Calculated properties

We ran RPBE//rev-vdW-DF2 on the reaction Rh(hfac)(CO)2* → Rh(hfac)(CO)* + CO* on Rh(211) precovered with 5.6 NH per nm² (1.78 nm² cell, hfac: hexafluoroacetylacetonate) (remark: the reactant is unbound in this method, so this means little; the top lies below the separated reactants or products) and found that its activation barrier from the adsorbed reactant is -0.87 eV. We ran BEEF-vdW on rev-vdW-DF2 geometries on an ordered monolayer of the thiol C2H6S (R-SH → RS* + H*, R = ethyl, H* on a surface anion) on adsorbate-free rutile-type TiO2(110) (surface density 5.23 molecules per nm², 2 in each cell) (remark: not checked against measurements; sensitive to the slab's thickness; not every molecule is bonded to the surface; protons moved, so the layer isn't quite the equation's product) and found that its reaction energy per molecule (from the uncoated surface and the gas, negative if favourable) is -0.46 eV.